{"formula": "Al substituting for Ti at the Σ3 (112)[1-10] symmetric tilt grain boundary in rock-salt TiN", "case": "substituting on the most open Ti site, one solute atom per 0.88 nm²", "xc": "DFT-r2SCAN", "remark": "not checked against measurements", "segregation energy from a substitutional site in bulk TiN (negative if bound) [eV]": 0.99}